r²SCAN predicts that an O atom (bonded to 2 In, 1 Ga and 1 Zn; 3.77 Å from the defect) at an O vacancy with one H 2.9 Å away (charge -1; as H on metal; the missing O was bonded to 1 In, 1 Ga and 2 Zn; the metals nearest to the vacant site are Ga at 1.7 Å, In at 1.9 Å, Zn at 2.2 Å, Zn at 2.3 Å and In at 3.6 Å) in amorphous In-Ga-Zn oxide (In:Ga:Zn = 3:2:1) (remark: such values missed their lab check; a learned potential made the glass; it may ionize in a larger cell; metals trap two of the electrons, and in HSE06 such forms are almost never as stable as charge +1) has a quadrupole coupling C_Q of ¹⁷O of -2.90 MHz and a field-gradient asymmetry η of 0.53.
r²SCAN gives an O atom (bonded to 1 In and 2 Ga; to 2 In and 2 Ga without the defect; 1.93 Å from the defect) at an O vacancy (charge +2; the missing O was bonded to 3 In and 1 Ga; nearest metals In at 2.4 Å, In at 2.4 Å, Ga at 2.5 Å, In at 2.6 Å and Ga at 3.1 Å) in amorphous oxide of In and Ga in the atomic ratio 1:1 (remark: such values missed their lab check; a learned potential made the glass; includes a lasting rearrangement of the glass) a quadrupole coupling C_Q of ¹⁷O of 4.53 MHz and a field-gradient asymmetry η of 0.51.
HSE06 on r2SCAN geometries predicts that an O atom (bonded to 4 Zn; 3.07 Å from the defect) at interstitial H (charge -1; as a hydroxyl; nearest metals Zn at 2.4 Å, Zn at 2.4 Å, In at 2.6 Å, In at 2.7 Å and Zn at 2.7 Å) in amorphous oxide of In and Zn in the atomic ratio 1:2 (remark: such values missed their lab check; a learned potential made the glass; it may ionize in a larger cell; metals trap two of the electrons, and in HSE06 such forms are almost never as stable as charge +1; includes a lasting rearrangement of the glass) has a quadrupole coupling C_Q of ¹⁷O of -1.61 MHz.
HSE06 on r2SCAN geometries predicts that an O atom (bonded to 1 In and 2 Ga; 2.85 Å from the defect) at interstitial H (charge -1; as H on metal; nearest metals Ga at 1.5 Å, Ga at 2.8 Å, Ga at 3.0 Å, Ga at 3.3 Å and In at 3.4 Å) in amorphous In-Ga oxide (In:Ga = 1:2) (remark: such values missed their lab check; a learned potential made the glass; usually not the lowest form at this charge) has a quadrupole coupling C_Q of ¹⁷O of 5.16 MHz.
r²SCAN predicts that an O atom (bonded to 3 Ga at 1.85 to 1.89 Å) in amorphous Ga-Zn oxide (Ga:Zn = 2:1) (defect-free, quenched sample 6) (remark: such values missed their lab check; a learned potential made the glass) has a quadrupole coupling C_Q of ¹⁷O of 5.86 MHz and a field-gradient asymmetry η of 0.16.
HSE06 on r2SCAN geometries gives an O atom (bonded to 3 Zn; 3.74 Å from the defect) at interstitial H (charge -1; as a hydroxyl; nearest metals Ga at 2.4 Å, Zn at 2.4 Å, Zn at 2.5 Å, Zn at 2.6 Å and Zn at 2.7 Å) in amorphous oxide of Ga and Zn in the atomic ratio 1:2 (remark: such values missed their lab check; a learned potential made the glass; metals trap two of the electrons, and in HSE06 such forms are almost never as stable as charge +1) a quadrupole coupling C_Q of ¹⁷O of 4.84 MHz.
HSE06 on r2SCAN geometries gives an O atom (bonded to 2 In and 1 Ga; 3.75 Å from the defect) at an O vacancy (charge +2; the missing O was bonded to 3 In and 1 Ga; nearest metals In at 1.9 Å, In at 2.2 Å, Ga at 2.4 Å, In at 2.6 Å and In at 3.3 Å) in amorphous oxide of In and Ga in the atomic ratio 3:1 (remark: such values missed their lab check; a learned potential made the glass) a quadrupole coupling C_Q of ¹⁷O of 4.72 MHz.
HSE06 on r2SCAN geometries gives an O atom (bonded to 4 Zn; 2.77 Å from the defect) at an O vacancy (charge 0; the missing O was bonded to 4 Zn; nearest metals Zn at 1.6 Å, Zn at 1.7 Å, Zn at 1.9 Å, Zn at 2.4 Å and Zn at 3.1 Å) in amorphous Ga-Zn oxide (Ga:Zn = 1:5) (remark: such values missed their lab check; a learned potential made the glass) a quadrupole coupling C_Q of ¹⁷O of -2.74 MHz.
LAK on r2SCAN geometries gives an O atom (bonded to 3 In and 1 Zn; 3.72 Å from the defect) at interstitial H (charge +1; as a hydroxyl; nearest metals Zn at 2.4 Å, In at 2.5 Å, Zn at 2.5 Å, In at 2.9 Å and Zn at 3.1 Å) in amorphous oxide of In and Zn in the atomic ratio 2:1 (remark: such values missed their lab check; a learned potential made the glass) a quadrupole coupling C_Q of ¹⁷O of -1.91 MHz.
r²SCAN predicts that an O atom (bonded to 2 Ga and 1 Zn; 2.89 Å from the defect) at an O vacancy (charge +2; the missing O was bonded to 3 Ga; nearest metals Ga at 2.0 Å, Ga at 2.1 Å, Ga at 2.7 Å, Ga at 2.9 Å and Ga at 3.3 Å) in amorphous oxide of Ga and Zn in the atomic ratio 5:1 (remark: such values missed their lab check; a learned potential made the glass; includes a lasting rearrangement of the glass) has a quadrupole coupling C_Q of ¹⁷O of 6.07 MHz and a field-gradient asymmetry η of 0.59.
LAK on r2SCAN geometries predicts that an O atom (neighbours Zn at 1.92 Å (which has 4 O), In at 2.04 Å (4 O), In at 2.04 Å (5 O); 2.53 Å from the defect) at interstitial H (charge -1; as H on metal; nearest metals In at 1.9 Å, In at 2.0 Å, In at 2.9 Å, Zn at 3.1 Å and Zn at 3.4 Å) in amorphous oxide of In and Zn in the atomic ratio 5:1 (remark: such values missed their lab check; a learned potential made the glass; usually not the lowest form at this charge) has a quadrupole coupling C_Q of ¹⁷O of 4.41 MHz and a field-gradient asymmetry η of 0.31.
HSE06 on r2SCAN geometries predicts that an O atom (bonded to 2 Ga and 1 Zn; 3.70 Å from the defect) at two interstitial H from a split H2 (charge 0; as one H on metal and a hydroxyl; the metals nearest to either H are Zn at 1.6 Å, Ga at 2.4 Å, Zn at 2.5 Å, Ga at 2.6 Å and Zn at 2.7 Å) in InGaZnO$_4$ in a low-density amorphous state at 5.53 g/cm³ (remark: such values missed their lab check; a learned potential made the glass) has a quadrupole coupling C_Q of ¹⁷O of -4.42 MHz.
HSE06 on r2SCAN geometries predicts that an O atom (bonded to 1 In and 2 Ga at 1.85 to 2.20 Å) in amorphous In-Ga-Zn-O (In:Ga:Zn = 2:3:1) (defect-free quenched configuration #4) (remark: such values missed their lab check; a learned potential made the glass) has a quadrupole coupling C_Q of ¹⁷O of -4.98 MHz.
r²SCAN gives an O atom (bonded to 3 Ga at 1.86 to 1.88 Å) in amorphous In-Ga-Zn oxide (In:Ga:Zn = 1:4:1) (defect-free, quenched sample 3) (remark: such values missed their lab check; a learned potential made the glass) a quadrupole coupling C_Q of ¹⁷O of 5.15 MHz and a field-gradient asymmetry η of 0.28.
HSE06 on r2SCAN geometries gives an O atom (bonded to 1 In and 2 Ga at 1.86 to 2.07 Å) in amorphous oxide of In and Ga in the atomic ratio 1:5 (defect-free quenched configuration #4) (remark: such values missed their lab check; a learned potential made the glass) a quadrupole coupling C_Q of ¹⁷O of 5.75 MHz.
r²SCAN predicts that an O atom (bonded to 2 In and 1 Ga at 1.86 to 2.09 Å) in amorphous oxide of In and Ga in the atomic ratio 2:1 (defect-free quenched configuration #7) (remark: such values missed their lab check; a learned potential made the glass) has a quadrupole coupling C_Q of ¹⁷O of 5.21 MHz and a field-gradient asymmetry η of 0.54.